Calculated properties

Calculations on Sn4STe3 (R-3m) with r2SCAN meta-GGA yield a formation energy of -0.28 eV/atom.
Calculations on AlPdAu6 (I4/mmm) with HSE06 hybrid DFT yield a calculated band gap of 0.00 eV.
With HISS, we obtain for CsRb2NbSe3Te (Cm) a lowest optical phonon at the zone centre (negative if imaginary) of 29.13 cm⁻¹.
Calculations on InGaN2 (R3m) (P = 4 GPa) with GFN1-xTB (tight binding) yield a volume of 14.3 Å³/atom.